Calculated properties

Calculations on the tetragonal V4WIr5 (110) surface in P4/mmm (5.8 Å film) with PBEsol yield a γ_surf of 3.47 J m⁻². With HSE06, we obtain for the trigonal ordered Mg0.25Zn0.75Te (11-20) surface in P3m1 (6.5 Å film) a γ_surf of 0.26 J m⁻².